Calculated properties

Task: estimate the PBE+D3(BJ) result for S-site P (PS) (next to 3 Ti) in TiMoS4 (space group P-6m2) (1 in 16).
Answer: DOS within ~0.4 eV of E_F 0.257 states/eV per atom

Q: What does LDA give for Fe2SiO4 spinel?
A: The DOS within ~0.4 eV of E_F is 0.418 states/eV per atom, the spin polarization P close to the Fermi level is -88.46 % and the highest spin moment of any atom is 3.523 μB.
In experiments on Fe2SiO4 (Pnma), the ordered moment is 4 μB (for Fe, 4.2 K, Fe II site).

Q: What does TPSS give for PdNb2O3S3 (space group Cm)?
A: The DOS within ~0.4 eV of E_F is 0.118 states/eV per atom.

Q: What does r2SCAN give for Pd4AuAgSn4 (space group Pm)?
A: The DOS within ~0.4 eV of E_F is 0.315 states/eV per atom.

Task: estimate the PBEsol result for TiSi (space group Cmmm).
Answer: DOS within ~0.4 eV of E_F 0.603 states/eV per atom

Q: What does PBE give for PdTeSe (space group P2_1/c)?
A: The DOS within ~0.4 eV of E_F is 0.565 states/eV per atom.

Task: estimate the r2SCAN result for N-site Cl (ClN) (next to 2 Hf and 4 Zr) in ordered Hf0.25Zr0.75N (space group Imm2) (25% Cl).
Answer: DOS within ~0.4 eV of E_F 0.371 states/eV per atom

Q: What does WC give for B11 TiAg (space group P4/nmm)?
A: The DOS within ~0.4 eV of E_F is 0.551 states/eV per atom.

Q: What does rev-vdW-DF2 give for a neutral Te vacancy (VTe) (next to 6 Ge) in Ge2SbGaTe5 (space group P3m1) (36-atom cell)?
A: The DOS within ~0.4 eV of E_F is 0.336 states/eV per atom.

Q: What does r2SCAN+D3(BJ)-ATM give for CuAg3 (space group Pm-3m)?
A: The DOS within ~0.4 eV of E_F is 0.285 states/eV per atom and the alloy formation energy referenced to the Fm-3m phases of silver and copper is 99.79 meV per atom.

Task: estimate the PBE+D3(BJ) result for Nb2W2S5TeSe2 (space group Pm) (remark: doubtful: the average over energy may be far from the value at the Fermi level itself, and can even change the other way).
Answer: DOS within ~0.4 eV of E_F 0.341 states/eV per atom

Q: What does LDA give for a neutral Ge-on-Si antisite (GeSi) in ordered Sn0.25Si0.25Ge0.5 (space group R3m) (28-atom cell)?
A: The DOS within ~0.4 eV of E_F is 0.091 states/eV per atom.